According to ωB97X-D3(BJ), gaseous WO2(OH)2⁻ (doublet, anion of: dihydroxodioxotungsten) has a shortest W-O distance (center to ligand) of 1.741 Å, a longest W-O distance (center to ligand) of 2.004 Å, a smallest O-W-O angle of 80 degrees and a largest O-W-O angle of 115 degrees.
According to PBE0-D3(BJ), gaseous WO2(OEt)2 has a shortest W-O distance (centre to ligand) of 1.706 Å, a longest W-O distance (centre to ligand) of 1.856 Å, an intrinsic atomic orbital charge on the central W of 1.93 e and a Bader charge on the central W of 2.94 e.
According to ωB97X-D3(BJ), gaseous WO2(OEt)2⁻ (doublet, anion of: diethoxodioxotungsten) has a shortest W-O distance (center to ligand) of 1.744 Å, a longest W-O distance (center to ligand) of 1.981 Å, a smallest O-W-O angle of 85 degrees and a largest O-W-O angle of 115 degrees.
At the ωB97X-D3(BJ) level, gaseous WO2(OMe)2 (name: dimethoxodioxotungsten) shows a shortest W-O distance (center to ligand) of 1.707 Å, a longest W-O distance (center to ligand) of 1.864 Å, a smallest O-W-O angle of 109 degrees and a largest O-W-O angle of 110 degrees.
At the ωB97X-D3(BJ) level, gaseous WO2(OH)2 (name: dihydroxodioxotungsten) shows a shortest W-O distance (center to ligand) of 1.701 Å, a longest W-O distance (center to ligand) of 1.884 Å, a smallest O-W-O angle of 109 degrees and a largest O-W-O angle of 110 degrees.